Computed values

Q: What does HISS+SOC give for the Pt-Bi compound PtBi (space group P6_3/mmc) (in the unit cell of PtSb)?
A: The computed bandgap energy is 0.00 eV.
Measurements on unstrained PtBi (B8_1, P63/mmc) find a band gap of 0 eV (a metal, no gap).

Q: What does HSE give for AlB2-type BaGa2 (space group P6/mmm)?
A: The compression modulus is 39 GPa.

Q: What does vdW-DF-cx give for In7P5As2 (space group I-4m2)?
A: The electron effective mass m* is 0.03 m₀.

Task: estimate the PET-OMat-S (machine-learned potential) result for copper tin telluride (Cu2SnTe3) (space group Cm) (Cm-type ordering).
Answer: compression modulus 45 GPa

Q: What does DD-r²SCANH give for Mg4SSe2Te (space group Aem2)?
A: The lowest photon energy hν with α ≥ 10 μm⁻¹ is 5.278 eV, the 589 nm reflectivity is 12.55 %, the index of refraction at 589 nm is 2.098, the optical extinction coefficient at a wavelength of 589 nm is 0.000, the index of refraction at 193 nm is 3.171 and the optical extinction coefficient at a wavelength of 193 nm is 1.177.

Task: estimate the GGA-PBEsol result for the Cr-Co-Pt compound CrCoPt2 (space group P4/mmm) (ε_biax = +4.5% in the (001) plane) (remark: doubtful).
Answer: magnetic moment per atom 0.28 μB/atom

Task: estimate the HSE result for Cs6OSe2 (space group P-3m1).
Answer: mass density 4.562 g/cm3, ⟨dNN⟩ 3.033 Å, lattice constant a 8.082 Å, unit-cell parameter c 6.250 Å and average first-shell bond length around the Cs site 2.844 Å

Q: What does WC give for Mn2SeTe (space group Pmmn) (in the unit cell of Cd2SeTe)?
A: The density of states N(E) averaged over approximately EF ± 0.2 eV is 0.377 states/eV per atom, the spin polarisation in the vicinity of the Fermi level is 14.21 % and the maximum local spin moment is 4.285 μ_B.